Calculated properties

NbTc (P4/nmm) by DFT-r2SCAN => formation energy -0.16 eV per atom
TaB (Pnma) by DFT-PBEsol => formation energy -0.87 eV per atom